{"formula": "intermetallic Lu₄ZrAg₅", "sg": "P4/mmm", "case": "+1.8% shear strain between [001] and [110]", "xc": "MGGAC", "DOS near EF (about ±0.2 eV) [states/eV per atom]": 0.787}
{"formula": "CsCl-type uranium monobismuthide", "xc": "DFT-r2SCAN", "DOS near EF (about ±0.2 eV) [states/eV per atom]": 0.672, "mean Fermi speed [10⁵ m/s]": 2.525, "spin polarisation near the Fermi level [%]": 61.24, "arithmetic mean of the Voigt and Reuss shear moduli [GPa]": 21.81, "aggregate Young's modulus Y (VRH) [GPa]": 59.21, "elastic stiffness c11 [GPa]": 91.82}
{"formula": "intermetallic TaMnAl₂", "sg": "P4/mmm", "case": "on the lattice of VMnAl2", "xc": "PBEsol+SOC", "DOS near EF (about ±0.2 eV) [states/eV per atom]": 0.539, "largest local spin magnetic moment μ_spin [μ_B]": 2.007, "largest single-atom μ_orb (magnitude) [μ_B]": 0.039}
{"formula": "intermetallic RhAl₂Cu₂", "sg": "P4/m", "case": "-1% biaxial strain in the (001) plane", "xc": "mBEEF", "remark": "doubtful: it relaxed to a cell whose proportions differ from the given one's by over 8%", "DOS near EF (about ±0.2 eV) [states/eV per atom]": 0.337, "energy relative to the unstrained structure [meV atom⁻¹]": 4.661, "average in-plane stress (σxx + σyy)/2 (tensile > 0) [GPa]": -1.751}
{"formula": "HfTi₂S₄Se₂", "sg": "Cm", "xc": "DFT (LDA)", "DOS near EF (about ±0.2 eV) [states/eV per atom]": 0.159}
{"formula": "ZrRh8", "sg": "I4/mmm", "xc": "DFT-PBEsol", "DOS near EF (about ±0.2 eV) [states/eV per atom]": 1.369}
{"formula": "strontium palladium lithium arsenide (Sr₂PdLiAs₂)", "sg": "P-6m2", "case": "+0.5% uniaxial strain along [010]", "xc": "DFT-r2SCAN", "DOS near EF (about ±0.2 eV) [states/eV per atom]": 0.468, "energy relative to the unstrained structure [meV atom⁻¹]": 0.178, "applied uniaxial stress (σ > 0 for tension) [GPa]": 0.539}
{"formula": "palladium carbide (Pd₃C)", "sg": "P6₃22", "xc": "DFT-PBEsol", "DOS near EF (about ±0.2 eV) [states/eV per atom]": 0.419}
{"formula": "potassium lead tantalum oxide (KPbTa₂O₆)", "sg": "Fm-3m", "case": "+2% uniaxial strain along [110]", "xc": "WC", "DOS near EF (about ±0.2 eV) [states/eV per atom]": 0.241}
{"formula": "Mn5Pb2Al", "sg": "I4/mmm", "xc": "HSE03", "remark": "doubtful: it relaxed to a cell whose proportions differ from the given one's by over 8%", "DOS near EF (about ±0.2 eV) [states/eV per atom]": 0.436, "spin polarisation near the Fermi level [%]": -27.46, "arithmetic mean of the Voigt and Reuss shear moduli [GPa]": 16.19, "aggregate Young's modulus Y (VRH) [GPa]": 43.04, "elastic stiffness c11 [GPa]": 108.5, "elastic stiffness c12 [GPa]": 19.42}
{"formula": "intermetallic Ag₅Cu₃", "sg": "P2/m", "xc": "rMGGAC", "remark": "doubtful: the run may have ended in a false, metastable or unconverged electronic or spin state", "DOS near EF (about ±0.2 eV) [states/eV per atom]": 0.303}
{"formula": "intermetallic RhPtAgAl", "sg": "F-43m", "xc": "LAK", "DOS near EF (about ±0.2 eV) [states/eV per atom]": 0.580, "mean Fermi speed [10⁵ m/s]": 4.584}
{"formula": "Ti2Co3Al", "sg": "P4/mmm", "xc": "optB88-vdW+SOC", "DOS near EF (about ±0.2 eV) [states/eV per atom]": 0.766, "largest local spin magnetic moment μ_spin [μ_B]": 0.862, "largest single-atom μ_orb (magnitude) [μ_B]": 0.026}
{"formula": "CrRu2Ir6", "sg": "C2/m", "xc": "DFT-PBEsol", "DOS near EF (about ±0.2 eV) [states/eV per atom]": 0.897}
{"formula": "Ga₂In₂N₃As", "sg": "P3m1", "xc": "DFT (LDA)", "DOS near EF (about ±0.2 eV) [states/eV per atom]": 0.090}
{"formula": "intermetallic Sc₃RuRh₂Ga₃", "sg": "P-62m", "xc": "DFT-r2SCAN", "remark": "doubtful", "DOS near EF (about ±0.2 eV) [states/eV per atom]": 0.719}
{"formula": "intermetallic BaMgAgGa", "sg": "R3m", "case": "+2.4% uniaxial strain along [0001]", "xc": "LAK", "DOS near EF (about ±0.2 eV) [states/eV per atom]": 0.602, "mean Fermi speed [10⁵ m/s]": 3.882}
{"formula": "barium ruthenium iron selenide (Ba₂RuFeSe₆)", "sg": "Fm-3m", "xc": "DFT-r2SCAN", "DOS near EF (about ±0.2 eV) [states/eV per atom]": 0.654, "spin polarisation near the Fermi level [%]": -41.34, "largest local spin magnetic moment μ_spin [μ_B]": 3.440}
{"formula": "intermetallic UCd", "sg": "P4/mmm", "xc": "PBEsol+SOC", "DOS near EF (about ±0.2 eV) [states/eV per atom]": 1.969, "largest local spin magnetic moment μ_spin [μ_B]": 1.296, "largest single-atom μ_orb (magnitude) [μ_B]": 0.387}
{"formula": "intermetallic Co₅PdNi₂", "sg": "R3m", "case": "at 15 GPa", "xc": "DFT-PBEsol", "DOS near EF (about ±0.2 eV) [states/eV per atom]": 1.136, "spin polarisation near the Fermi level [%]": -70.52, "largest local spin magnetic moment μ_spin [μ_B]": 1.722}
{"formula": "BaAuSn3", "sg": "I4mm", "case": "-3% biaxial strain in the (001) plane", "xc": "DFT-HSE06", "DOS near EF (about ±0.2 eV) [states/eV per atom]": 0.208}
{"formula": "CaPt2Au4", "sg": "I4/mmm", "case": "-2.4% uniaxial strain along [110]", "xc": "DFT-HSE06", "DOS near EF (about ±0.2 eV) [states/eV per atom]": 0.279, "energy relative to the unstrained structure [meV atom⁻¹]": 5.588, "applied uniaxial stress (σ > 0 for tension) [GPa]": -4.049}
{"formula": "CTe₂ (carbon ditelluride)", "sg": "P-3m1", "xc": "rev-vdW-DF2", "DOS near EF (about ±0.2 eV) [states/eV per atom]": 0.617, "mean Fermi speed [10⁵ m/s]": 6.806}
{"formula": "Au2CoSn", "sg": "F-43m", "xc": "HISS", "DOS near EF (about ±0.2 eV) [states/eV per atom]": 0.171, "spin polarisation near the Fermi level [%]": -0.88, "largest local spin magnetic moment μ_spin [μ_B]": 2.009}